Simulation summary

We ran DFT-r2SCAN on Fe₂CoAuN [P4/mmm] and found that its density of states at the Fermi level is 0.68 per eV per atom. We ran DFT-r2SCAN on YPd₂Zn [Pmmn] and found that its density of states at the Fermi level is 0.37 per eV per atom. When ZrFeAl2 [P21/m] is calculated with DFT-r2SCAN, the density of states at the Fermi level is 0.33 per eV per atom. We ran DFT-r2SCAN on Sr₂Mg₃Zn₂ [C2/m] and found that its density of states at the Fermi level is 0.63 per eV per atom. We ran DFT-r2SCAN on Mn₃Sn₂Se₂ [R3̄m] and found that its density of states at the Fermi level is 0.43 per eV per atom. When Zr3TiFe8 [R3m] is calculated with DFT-r2SCAN, the density of states at the Fermi level is 0.61 per eV per atom. When SrCa2SnN [P4/mmm] is calculated with r²SCAN+rVV10, the density of states at the Fermi level is 0.60 per eV per atom. When LaRh₆Ge₃As [P6̄m2] is calculated with DFT-r2SCAN, the density of states at the Fermi level is 0.31 per eV per atom. We ran r²SCAN+rVV10 on La₆SnGe₂Te₃ [C2/m] and found that its density of states at the Fermi level is 0.11 per eV per atom. When La₅Se₅S₂ [C2/m] is calculated with r²SCAN+rVV10, the density of states at the Fermi level is 0.16 per eV per atom. When Ba₃In₂Al [P2₁/c] is calculated with DFT-r2SCAN, the density of states at the Fermi level is 0.60 per eV per atom. When Sc₃Zn₂In₃ [P6̄2m] is calculated with DFT-r2SCAN, the density of states at the Fermi level is 0.59 per eV per atom. We ran DFT-r2SCAN on Sc₈AsP₃Te₄ [R3̄m] and found that its density of states at the Fermi level is 0.45 per eV per atom. When La₅In₄ [C2/m] is calculated with DFT-r2SCAN, the density of states at the Fermi level is 0.66 per eV per atom. When ordered Ta₁.₅Nb₀.₅Co [Fmm2] is calculated with DFT-r2SCAN, the density of states at the Fermi level is 0.80 per eV per atom. When Sc₅Co₄Ru [P4/mmm] is calculated with DFT-r2SCAN, the density of states at the Fermi level is 0.32 per eV per atom. When LiAgF₅ [I4̄] is calculated with DFT-r2SCAN, the density of states at the Fermi level is 0.071 per eV per atom. When Ti₃Ge₂ [P4/mbm] is calculated with DFT-r2SCAN, the density of states at the Fermi level is 0.66 per eV per atom. We ran DFT-r2SCAN on VRh₄Zn₂Ga [P4/mmm] and found that its density of states at the Fermi level is 0.31 per eV per atom. When CuTa2Se5 [Cmcm] is calculated with r²SCAN+rVV10, the density of states at the Fermi level is 0.47 per eV per atom. We ran DFT-r2SCAN on Ti₈Sn₂C₃N₃ [P3̄m1] and found that its density of states at the Fermi level is 0.34 per eV per atom. When Sc₂PdAl₃ [R3̄m] is calculated with DFT-r2SCAN, the density of states at the Fermi level is 0.63 per eV per atom. We ran DFT-r2SCAN on Ni9SnSb2 [P4/mmm] and found that its density of states at the Fermi level is 0.65 per eV per atom. When GdRhI [P3̄m1] is calculated with r²SCAN+rVV10, the density of states at the Fermi level is 0.11 per eV per atom.